Calculated properties

HISS run on nitrogen incorporated in place of oxygen in an amorphous Ga-Zn-O network (Ga-to-Zn ratio of 2 to 1), site average (remark: a learned potential made the glass; not checked against measurements, and a related check on crystals missed; a single hole may be bound too weakly) finished: effective two-electron correlation energy (U_eff) = 0.38 eV
HSE06 run on V_O near the a-La2O3/a-HfO2 interface, a-La2O3 side, 0.5 Å from interface 1, local coordination 1 Hf + 3 La (remark: one site in one model; this method missed its lab check) finished: effective correlation energy U for defect charge q = 0 = 0.61 eV, effective correlation energy U for defect charge q = -1 = 0.27 eV
HISS run on interstitial oxygen near the interface between amorphous Al2O3 and the underlying amorphous SiO2, a-Al2O3 side, 2.0 Å from interface 1, nearest neighbors 1 Al and 1 O (q = +1), 3 Al (q = -2) (remark: one site in one model; includes a wider rearrangement of the stack; not converged with the cell's size; its depth differs with its charge; the same calculation in HSE06 missed its lab check) finished: effective correlation energy U for defect charge q = 0 = 1.05 eV, effective correlation energy U for defect charge q = -1 = -0.28 eV
TASK run on Ge vacancy near the SiO2/strained Si0.5Ge0.5(001) interface (in-plane lattice parameter of Si), 9.0 Å into Si0.5Ge0.5 from interface no. 2, site having 2 Ge and 2 Si atoms as bonding partners (remark: one site in one model; a nearby site is lower; a lower state of another sort isn't counted; the defect moves or rebonds away from this site; not converged with the cell's size; the same calculation in HSE06 missed its lab check) finished: effective correlation energy U for defect charge q = -2 = 0.98 eV, effective correlation energy U for defect charge q = -3 = 0.12 eV
TASK run on oxygen interstitial (O_i) in the vicinity of the SiO2–4H-SiC(11-20) interface, bonded to 1 C + 1 Si at q = 0 and to 4 Si at q = -2, 4H-SiC, 7.4 Å from interface 2 (remark: one site in one model; the same calculation in HSE06 missed its lab check) finished: effective correlation energy U for defect charge q = -1 = -2.28 eV
HISS run on interstitial gallium near the interface between amorphous HfO2 and the underlying amorphous InGaZn4O7, distance to interface 2 = 0.1 Å, in a-HfO2, CN(O) = 5 at q = +3, CN(O) = 5 at q = +1 (remark: one site in one model; the same calculation in HSE06 missed its lab check) finished: effective correlation energy U for defect charge q = +2 = -2.00 eV
HISS run on an O vacancy near the interface of amorphous Al2O3 on ZnO(11-20), 2.1 Å into the amorphous Al2O3 from interface 1, at a site bonded to 3 Al (remark: one site in one model; not converged with the cell's size; a charge may be bound only by the small cell; a lower structure may be missing; the same calculation in HSE06 missed its lab check) finished: effective correlation energy U for defect charge q = +1 = -1.12 eV
TASK run on interstitial oxygen close to the interface of m-HfO2(001) with amorphous SiO2, 0.3 Å into the monoclinic HfO2 from interface 2, bonded to 2 Si at charge +2, bonded to 2 Si at charge -2 (remark: one site in one model; the defect moves or rebonds away from this site; the same calculation in HSE06 missed its lab check) finished: effective correlation energy U for defect charge q = -1 = -0.60 eV
r2SCAN run on vacant oxygen site near the boundary between the HfO2 overlayer and indium-terminated InP(001), 0.3 Å into the amorphous HfO2 from interface 1, the upper cation-terminated (001) face of InP against HfO2, at a site bonded to 1 Hf + 2 In (remark: one site in one model; includes a wider rearrangement of the stack; not converged with the cell's size; a lower structure may be missing; the same calculation in HSE06 missed its lab check) finished: effective correlation energy U for defect charge q = +1 = -1.01 eV
TASK run on interstitial carbon near the interface between amorphous Al2O3 and the underlying amorphous InGa3Zn2O8, 0.8 Å into the amorphous InGa3Zn2O8 from interface 2, bonded to 1 Ga + 2 O at charge +2, bonded to 1 Ga + 1 In + 1 O at charge 0 (remark: one site in one model; includes a wider rearrangement of the stack; the same calculation in HSE06 missed its lab check) finished: effective correlation energy U for defect charge q = +1 = -0.75 eV
TASK run on interstitial Si near the interface of SiO2 on Si(001) (model 3), 2.3 Å from interface 1 on the a-SiO2 side, q = +2: 2 O + 2 Si neighbours, q = -2: 3 Si neighbours (remark: one site in one model; includes a wider rearrangement of the stack; the defect moves or rebonds away from this site; not converged with the cell's size; its depth differs with its charge; the same calculation in HSE06 missed its lab check) finished: effective correlation energy U for defect charge q = +1 = -1.95 eV, effective correlation energy U for defect charge q = 0 = 4.97 eV, effective correlation energy U for defect charge q = -1 = -0.75 eV
HISS run on Ga vacancy near the interface of coherently strained Al0.25Ga0.75N on GaN(0001), 4.2 Å from interface 1 toward the Al0.25Ga0.75N interior, Ga-face ((0001)) GaN abutting Al0.25Ga0.75N, 4 N neighbour shell (remark: one site in one model; the defect moves or rebonds away from this site; a broken-symmetry spin state; the same calculation in HSE06 missed its lab check) finished: effective correlation energy U for defect charge q = +1 = 1.04 eV
HSE06 run on molecular O2 trapped interstitially in an amorphous In/Ga/Zn oxide, In:Ga:Zn = 2:1:2, averaged over sites lining the voids (remark: a learned potential made the glass; not checked against measurements, and a related check on crystals missed) finished: effective two-electron correlation energy (U_eff) = 0.13 eV
r2SCAN run on near-interface As vacancy at Al2O3 on As-terminated GaAs(001), 9.4 Å into the GaAs from interface 1, the upper As-terminated (001) face of GaAs against Al2O3, at a site bonded to 4 Ga (remark: one site in one model; the same calculation in HSE06 missed its lab check) finished: effective correlation energy U for defect charge q = +2 = -0.32 eV, effective correlation energy U for defect charge q = +1 = 0.94 eV, effective correlation energy U for defect charge q = 0 = -0.05 eV
r2SCAN run on interstitial oxygen near the interface between amorphous HfO2 and the underlying amorphous In3GaZn2O8, located 1.0 Å from interface 1 within a-HfO2, at q = +2 bonded to 2 Hf + 1 O + 1 Zn, at q = -2 bonded to 1 Hf + 1 In + 1 Zn (remark: one site in one model; the same calculation in HSE06 missed its lab check) finished: effective correlation energy U for defect charge q = 0 = 0.61 eV, effective correlation energy U for defect charge q = -1 = -0.36 eV
TASK run on O vacancy near the interface of HfO2 on SiO2 on Si(001), 3.6 Å into amorphous HfO2 from interface 3 (the second SiO2/HfO2 interface), site bonded to 3 Hf (remark: one site in one model; not converged with the cell's size; a lower structure may be missing; the same calculation in HSE06 missed its lab check) finished: effective correlation energy U for defect charge q = +1 = -0.21 eV
r²SCAN+rVV10 run on S on O's site near the interface of amorphous HfO2 on monolayer MoS2, 6.0 Å into the amorphous HfO2 from interface 1, at a site bonded to 3 Hf (remark: one site in one model; the same calculation in HSE06 missed its lab check) finished: effective correlation energy U for defect charge q = +1 = -0.94 eV
r2SCAN run on interstitial oxygen near the interface of a HfO2/SiO2 stack on Si0.5Ge0.5(001) strained to the Si lattice, depth 0.8 Å into a-SiO2 above interface 1, the upper Si0.5Ge0.5(001) face, Si coordination 2 at charge 0 and 2 at charge -2 (remark: one site in one model; includes a wider rearrangement of the stack; its rebonding leaves an atom further out short of a bond; not converged with the cell's size; its depth differs with its charge; the same calculation in HSE06 missed its lab check) finished: effective correlation energy U for defect charge q = -1 = 0.20 eV
HSE06 run on P vacancy near the Al2O3/InP(001) (In-terminated) interface, 1.9 Å into the InP from interface 2, the lower cation-terminated (001) face of InP against Al2O3, at a site bonded to 4 In (remark: one site in one model; the defect moves or rebonds away from this site; includes a wider rearrangement of the stack; this method missed its lab check) finished: effective correlation energy U for defect charge q = +2 = -0.15 eV, effective correlation energy U for defect charge q = +1 = 0.74 eV, effective correlation energy U for defect charge q = 0 = 0.18 eV
r2SCAN run on interstitial nitrogen near the interface between amorphous Al2O3 and the underlying amorphous InGaZn4O7, 1.7 Å inward from interface 1 in amorphous InGaZn4O7, bonded to 1 Al + 2 O at q = +3 and to 1 O + 3 Zn at q = -1 (remark: one site in one model; not converged with the cell's size; its depth differs with its charge; the same calculation in HSE06 missed its lab check) finished: effective correlation energy U for defect charge q = +2 = 1.39 eV, effective correlation energy U for defect charge q = +1 = -0.54 eV
DD-PBE0 run on O interstitial in an amorphous In-Ga mixed oxide (In:Ga = 1:1 by moles of metal), site hosting a peroxo group at defect charge 0, one O having Ga and In neighbors at 1.94 and 2.27 Å respectively, its partner two Ga at 1.89 and 2.07 Å (remark: a learned potential made the glass; not checked against measurements, and a related check on crystals missed; a single hole may be bound too weakly; one site in one model) finished: effective two-electron correlation energy (U_eff) = -0.96 eV
TASK run on V_O near the a-ZrO2/a-SiO2 interface, 5.6 Å from interface 2 in a-SiO2, coordinated by 2 Si (remark: one site in one model; includes a wider rearrangement of the stack; not converged with the cell's size; the same calculation in HSE06 missed its lab check) finished: effective correlation energy U for defect charge q = +1 = -0.41 eV
TASK run on interstitial oxygen near the interface of SiO2 on Si3N4, distance to interface 2 = 1.4 Å, in a-Si3N4, CN(Si) = 2 at q = +2, CN(Si) = 2 at q = -2 (remark: one site in one model; includes a wider rearrangement of the stack; the defect moves or rebonds away from this site; not converged with the cell's size; its depth differs with its charge; the same calculation in HSE06 missed its lab check) finished: effective correlation energy U for defect charge q = +1 = 0.86 eV
HISS run on an N vacancy near the interface of Al2O3 on Al0.25Ga0.75N(0001), 6.1 Å into the Al0.25Ga0.75N from interface 2, the N face, (000-1), of Al0.25Ga0.75N against Al2O3, at a site bonded to 1 Al + 3 Ga (remark: one site in one model; the same calculation in HSE06 missed its lab check) finished: effective correlation energy U for defect charge q = +2 = -0.18 eV, effective correlation energy U for defect charge q = +1 = 2.76 eV, effective correlation energy U for defect charge q = 0 = 0.20 eV
HSE06 run on interstitial O near the interface of Si2N2O on Si(001), 0.3 Å into the Si from interface 2, bonded to 2 Si at charge 0, bonded to 2 Si at charge -2 (remark: one site in one model; its rebonding leaves an atom further out short of a bond; the defect moves or rebonds away from this site; this method missed its lab check) finished: effective correlation energy U for defect charge q = -1 = -2.10 eV
HISS run on interstitial H near the interface of SiO2 on relaxed Si0.25Ge0.75(001), 1.0 Å from interface 2 on the a-SiO2 side, q = +1: 1 Ge + 1 Si neighbours, q = -1: 1 Si neighbours (remark: one site in one model; its depth differs with its charge; the same calculation in HSE06 missed its lab check) finished: effective correlation energy U for defect charge q = 0 = -0.08 eV
HSE06 run on N_O defect near the interface between amorphous Al2O3 and the amorphous InGaZnO4 beneath it, a-InGaZnO4 side, 1.8 Å from interface 2, local coordination 2 In + 2 Zn (remark: one site in one model; includes a wider rearrangement of the stack; not converged with the cell's size; an unsure charge correction; this method missed its lab check) finished: effective correlation energy U for defect charge q = +4 = 0.80 eV, effective correlation energy U for defect charge q = +3 = 0.50 eV, effective correlation energy U for defect charge q = +2 = -1.66 eV
HISS run on interstitial H in the GeO2/Ge(110) interface region, distance to interface 2 = 0.9 Å, in a-GeO2, CN(O) = 1 at q = +1, CN(O) = 1 at q = -1 (remark: one site in one model; includes a wider rearrangement of the stack; the H stays a proton, with its electrons on the stack's own atoms; the same calculation in HSE06 missed its lab check) finished: effective correlation energy U for defect charge q = 0 = -0.36 eV
r²SCAN+rVV10 run on an O vacancy near the interface of amorphous HfO2 on monolayer WSe2, 6.3 Å into the amorphous HfO2 from interface 1, at a site bonded to 3 Hf (remark: one site in one model; a nearby site is lower; a lower state of another sort isn't counted; includes a wider rearrangement of the stack; not converged with the cell's size; a lower structure may be missing; the same calculation in HSE06 missed its lab check) finished: effective correlation energy U for defect charge q = +1 = 0.12 eV
HSE06 run on hydrogen interstitial (H_i) in the vicinity of the Al2O3–4H-SiC(0001) interface, 5.1 Å from interface 2 into the 4H-SiC, C-face (000-1) 4H-SiC in contact with Al2O3, 1×C + 1×Si bonds for Q = +1, 3×Si bonds for Q = -1 (remark: one site in one model; this method missed its lab check) finished: effective correlation energy U for defect charge q = 0 = -1.06 eV
HISS run on V_O near the a-La2O3/a-SiO2 interface, 3.1 Å from interface 1 in a-La2O3, coordinated by 4 La (remark: one site in one model; a charge may be bound only by the small cell; the same calculation in HSE06 missed its lab check) finished: effective correlation energy U for defect charge q = 0 = 0.31 eV
TASK run on O-vacancy defect near the interface between SiO2 and GaN(1-100), 4.5 Å from interface 1 in a-SiO2, coordinated by 2 Si (remark: one site in one model; not converged with the cell's size; the same calculation in HSE06 missed its lab check) finished: effective correlation energy U for defect charge q = +1 = -1.23 eV